Calculated properties

1. PF<sub>3</sub> surface species on an MoSi<sub>2</sub>(112) slab (tetragonal, Si-terminated): rev-vdW-DF2 ZPE change on adsorption 0.05 eV, q<sub>ads</sub> (Bader) -0.28 e, work function shift on adsorption at 1 adsorbate per 1.24 nm² 0.20 eV, largest harmonic frequency of the adsorbed species 802 cm-1
2. 4H-silicon carbide (#186), interstitial C (C<sub>i</sub>), total magnetization (μB): 1 for q = -1, 0 for q = -2: HISS (remark: such barriers missed their lab check, and real ones can be far lower) classical thermal barrier for electron capture from the 1D configuration-coordinate model, starting charge state -1 0.00 eV, Marcus-theory energy barrier to electron capture, initial charge -1 0.00 eV